| Crystal | System | Method | Remark | Result |
|---|---|---|---|---|
| clean Co(0001) | reaction [C4H9S]* + CoCp2 → C5H5* + [C4H9S]Co(C5H5) (CoCp2 = bis(cyclopentadienyl)cobalt) at a full inhibitor layer of butanethiol (bound by BuSH → C4H9S* + ½ H2; 6.1 per nm²), 1.47 nm² supercell, gas pressure 10 Pa | transition-state theory on r2SCAN+rVV10 | not checked against measurements; a structure isn't fully relaxed; an inhibitor lifts off the surface, over an unknown barrier; from a constrained structure, not a true saddle; the final products' energy is unknown; with estimated vibrations | log10 of the net rate per site in s⁻¹ at 150 °C, ignoring competing reactions -47.0; log10 of the net rate per site in s⁻¹ at 250 °C, ignoring competing reactions -38.2; log10 of the net rate per site in s⁻¹ at 350 °C, ignoring competing reactions -32.3 |
| amorphous HfO2 with 6.7 OH/nm² | reaction Hf(NMe2)4 → HfC8H24N4(H)* (in which the surface's O-H bond parts, with what it took from the surface in brackets; Hf(NMe2)4 = tetrakis(dimethylamido)hafnium) at a full inhibitor layer of butyl(dimethylamino)dimethylsilane (bound by SiMe2(nBu)(NMe2) + H* → SiC6H15* + C2H7N; 2.5 per nm²), 1.19 nm² supercell, gas pressure 10 Pa | transition-state theory on optB88-vdW//r2SCAN+rVV10 | not checked against measurements; a product has no bond to the surface, and might desorb; one patch of a glass that a learned potential made; the product can fall back, so it assumes a further step that takes 1 s; with estimated vibrations | log10 of the net rate per site in s⁻¹ at 150 °C, ignoring competing reactions -17.8; log10 of the net rate per site in s⁻¹ at 250 °C, ignoring competing reactions -18.4; log10 of the net rate per site in s⁻¹ at 350 °C, ignoring competing reactions -18.7 |
| clean (100) surface of TiN | reaction [CH3O]* + Ru(tmm)(CO)3 → [CH3O]Ru(tmm)(CO)2* + CO (Ru(tmm)(CO)3 = tricarbonyl(trimethylenemethane)ruthenium) at a full inhibitor layer of trimethoxy(phenyl)silane (bound by SiPh(OMe)3 → SiC8H11O2* + CH3O*; 1.1 per nm²), 1.78 nm² supercell, gas pressure 10 Pa | transition-state theory on optB88-vdW//r2SCAN+rVV10 | not checked against measurements; from a constrained structure, not a true saddle; with estimated vibrations | log10 of the net rate per site in s⁻¹ at 150 °C, ignoring competing reactions -14.0; log10 of the net rate per site in s⁻¹ at 250 °C, ignoring competing reactions -11.9; log10 of the net rate per site in s⁻¹ at 350 °C, ignoring competing reactions -10.4 |
| bare W(110) | reaction Zr(NMe2)4 → Zr(NMe2)3* + NMe2* (Zr(NMe2)4 = tetrakis(dimethylamido)zirconium) at a full inhibitor layer of butanethiol (bound by BuSH → C4H9S* + ½ H2; 6.1 per nm²), 1.48 nm² cell, gas at 10 Pa | transition-state theory on r2SCAN+rVV10 | not checked against measurements; a surface atom is drawn up, over an unknown barrier; from a constrained structure, not a true saddle; the final products' energy is unknown; with estimated vibrations | log10 of the net rate per site in s⁻¹ at 150 °C, ignoring competing reactions -102.2; log10 of the net rate per site in s⁻¹ at 250 °C, ignoring competing reactions -84.0; log10 of the net rate per site in s⁻¹ at 350 °C, ignoring competing reactions -71.5 |
| amorphous SiO2 with 4.1 OH/nm² | reaction O-[C3H9Si]* + Si(NCO)4 → O-Si(NCO)3* + [C3H9Si]NCO at a full inhibitor layer of (dimethylamino)trimethylsilane (bound by SiMe3(NMe2) + H* → SiC3H9* + C2H7N; 2.8 per nm²), less one molecule per cell,, 1.45 nm² supercell, gas pressure 10 Pa | transition-state theory on rev-vdW-DF2//r2SCAN+rVV10 | not checked against measurements; one patch of a glass that a learned potential made; the slab has a lower form; with estimated vibrations | log10 of the net rate per site in s⁻¹ at 150 °C, ignoring competing reactions -23.4; log10 of the net rate per site in s⁻¹ at 250 °C, ignoring competing reactions -19.5; log10 of the net rate per site in s⁻¹ at 350 °C, ignoring competing reactions -16.8 |
| Ru(0001) with 1 ML of H in fcc hollow sites | reaction RuCp2 → Ru(C5H5)* + C5H5* (RuCp2 = bis(cyclopentadienyl)ruthenium), 1.01 nm² supercell, gas pressure 10 Pa | transition-state theory on rev-vdW-DF2//r2SCAN+rVV10 | this method missed its lab check on sticking probabilities; another reaction may be faster; the product can fall back, so it assumes a further step that takes 1 s; the saddle covers only part of the step; the saddle may be that of another motion; with estimated vibrations | log10 of the net rate per site in s⁻¹ at 150 °C, ignoring competing reactions -18.1; log10 of the net rate per site in s⁻¹ at 250 °C, ignoring competing reactions -16.1; log10 of the net rate per site in s⁻¹ at 350 °C, ignoring competing reactions -15.6; log10 of the net rate per site in s⁻¹ at 450 °C, ignoring competing reactions -15.2 |
| bare Cu(111) | reaction CoCp(CO)2 → Co(C5H5)(CO)* + CO* (CoCp(CO)2 = dicarbonyl(cyclopentadienyl)cobalt) at a full inhibitor layer of butanethiol (bound by BuSH → C4H9S* + ½ H2; 6.1 per nm²), 1.48 nm² cell, gas at 10 Pa | transition-state theory on rev-vdW-DF2//r2SCAN+rVV10 | not checked against measurements; from a constrained structure, not a true saddle; the final products' energy is unknown; the inhibitors move aside, over an unknown barrier; the top may be a constrained point on the way into the layer; with estimated vibrations | log10 of the net rate per site in s⁻¹ at 150 °C, ignoring competing reactions -63.3; log10 of the net rate per site in s⁻¹ at 250 °C, ignoring competing reactions -51.3; log10 of the net rate per site in s⁻¹ at 350 °C, ignoring competing reactions -43.2 |
| bare NiAl(110) | reaction Ru(tmm)(CO)3 → Ru(CO)3* + tmm* (Ru(tmm)(CO)3 = tricarbonyl(trimethylenemethane)ruthenium), 0.92 nm² cell, gas at 10 Pa | transition-state theory on rev-vdW-DF2//r2SCAN+rVV10 | this method missed its lab check on sticking probabilities; a higher saddle may lie on the way; the adsorbed molecule has a nearly broken bond; the product can fall back, so it assumes a further step that takes 1 s; the saddle covers only part of the step; the saddle may be that of another motion | log10 of the net rate per site in s⁻¹ at 150 °C, ignoring competing reactions 4.2; log10 of the net rate per site in s⁻¹ at 250 °C, ignoring competing reactions 2.4; log10 of the net rate per site in s⁻¹ at 350 °C, ignoring competing reactions 0.0; log10 of the net rate per site in s⁻¹ at 450 °C, ignoring competing reactions -1.8 |
| amorphous Al2O3 with 7.2 OH/nm² | reaction C7H5O2* + H* → PhCOOH at a full inhibitor layer of benzoic acid (bound by PhCOOH + OH* → C7H5O2* + H2O; 4.5 per nm²), surface cell area 1.11 nm² | transition-state theory on ωB97M-V//r2SCAN+rVV10 | r2SCAN+rVV10 missed its lab check on layers' densities and losses; one patch of a glass that a learned potential made; the saddle may be that of another motion; the slab has a lower form | log10 of the net rate per site in s⁻¹ at 150 °C, ignoring competing reactions -0.6; log10 of the net rate per site in s⁻¹ at 250 °C, ignoring competing reactions 2.1; log10 of the net rate per site in s⁻¹ at 350 °C, ignoring competing reactions 4.0; log10 of the net rate per site in s⁻¹ at 450 °C, ignoring competing reactions 5.3 |
| a-Si3N4 surface bearing 4.3 NH2 groups and 4.3 NH groups per nm² | reaction N-H* + HfCl4 → N-HfCl3* + HCl at a full inhibitor layer of (3-aminopropyl)triethoxysilane (bound by APTES → SiC9H22NO3* + H*; 1.7 per nm²), 1.16 nm² supercell, gas pressure 10 Pa | transition-state theory on HSE06-D3(BJ)//r2SCAN+rVV10 | not checked against measurements; its edge-sharing tetrahedra may be unusually reactive; one patch of a glass that a learned potential made; other bonds change too; the reference layer relaxed to a lower form; the slab has a lower form; with estimated vibrations | log10 of the net rate per site in s⁻¹ at 150 °C, ignoring competing reactions -5.4; log10 of the net rate per site in s⁻¹ at 250 °C, ignoring competing reactions -1.6; log10 of the net rate per site in s⁻¹ at 350 °C, ignoring competing reactions 1.0 |
| amorphous MoO3 with an OH density of 4.1 nm⁻², as a model of native Mo oxide | reaction [C2H3O2]* + MoO2Cl2 → Cl* + [C2H3O2]MoO2Cl* at a full inhibitor layer of acetic acid (bound by AcOH + OH* → C2H3O2* + H2O; 4.1 per nm²), less one molecule per cell,, 1.46 nm² supercell, gas pressure 10 Pa | transition-state theory on rev-vdW-DF2//r2SCAN+rVV10 | not checked against measurements; a structure isn't fully relaxed; from a constrained structure, not a true saddle; one patch of a glass that a learned potential made; the product can fall back, so it assumes a further step that takes 1 s; the reference layer relaxed to a lower form; with estimated vibrations | log10 of the net rate per site in s⁻¹ at 250 °C, ignoring competing reactions -8.0; log10 of the net rate per site in s⁻¹ at 400 °C, ignoring competing reactions -9.4; log10 of the net rate per site in s⁻¹ at 550 °C, ignoring competing reactions -10.2 |
| 2×1 reconstruction of the Si0.5Ge0.5 (100) surface terminated with one hydrogen per dimerized atom | reaction Ge-H* + MoOCl4 → Ge-Cl* + MoHOCl3, 1.22 nm² supercell, gas pressure 10 Pa | transition-state theory on rev-vdW-DF2//r2SCAN+rVV10 | this method missed its lab check on sticking probabilities; an electron probably moves on adsorption; one random arrangement of the alloy; with estimated vibrations | log10 of the net rate per site in s⁻¹ at 150 °C, ignoring competing reactions -0.4; log10 of the net rate per site in s⁻¹ at 250 °C, ignoring competing reactions -0.4; log10 of the net rate per site in s⁻¹ at 350 °C, ignoring competing reactions -0.4; log10 of the net rate per site in s⁻¹ at 450 °C, ignoring competing reactions -0.4 |